Computed values

Compound	Symmetry	Case	Theory	Remark	Result	experiment
Mg₂GeO₄	I4₁/amd, tetragonal	-	MS-B86bl	-	median energy of the optical transitions 11.44 eV	-
Ca₂AgN(001) surface	Cmcm, orthorhombic	14.6 Å thick film	optB88-vdW	doubtful: it includes the strain energy of another functional's geometry	surface energy 0.71 J/m²	-
AgAlSe₂(11-20) surface	R-3m, rhombohedral	3.7 Å thick film	DFT-r2SCAN	-	surface energy 0.11 J/m²	-
Ti₄Co₇Ge₆	Im-3m, cubic	tungsten replacing germanium, substitution level 1/12	DFT-r2SCAN	-	density of states within about 0.4 eV of the Fermi level 0.572 states/eV per atom	-
Ba₂TlNbO₆	R-3, rhombohedral	neutral vacant barium site, pure-element reservoirs, 40-atom supercell	SevenNet-l3i5 (machine-learned potential)	-	formation energy 7.24 eV	-
Mo₂VSe₆	Cm, monoclinic	two-dimensional crystal, number of layers: 1	DFT-HSE06	-	ionization energy 5.78 eV	-
Zr₃MoC₂N₂	P1, triclinic	-	DFT-r2SCAN	-	density of states within about 0.4 eV of the Fermi level 0.364 states/eV per atom	-
Ta₅RhPt₄	P4/mmm, tetragonal	-	r2SCAN+SOC	-	calculated band gap 0.00 eV	-
Y4AgAl3	-	(110) film, about 10 Å thick	DFT-HSE06	-	work function 3.33 eV	-
Cu6ZnGa	P-6m2	-	mBEEF	-	density of states within about 0.4 eV of the Fermi level 0.280 states/eV per atom	-
Y₂GeCl₂	P-3m1, trigonal	two-dimensional crystal, 2-layer slab	r2SCAN+rVV10	-	cleavage energy 0.22 J/m²	-
PtSi	I4/mcm	-	DFT-PBEsol	-	calculated band gap 0.00 eV	PtSi (phase not stated): band gap = 0 eV (metallic, no gap)
BaAuIn₂Ge	I4mm, tetragonal	-	DFT-PBEsol	-	lowest optical phonon at the zone centre (negative if imaginary) 58.26 cm⁻¹	-
Mg₃Pt₁₂Ge	P4/mmm, tetragonal	-	DFT (LDA)	-	density of states within about 0.4 eV of the Fermi level 0.704 states/eV per atom	-
NaTlO₂(101) surface	I4₁/amd, tetragonal	4.3 Å thick film	DFT-PBEsol	-	surface energy 0.46 J/m²	-
HfPt₂Au	-	(110)-oriented film, ≈12 Å thick, Au → Ag substitution at the outermost Au sites	DFT-r2SCAN	-	work function 4.61 eV	-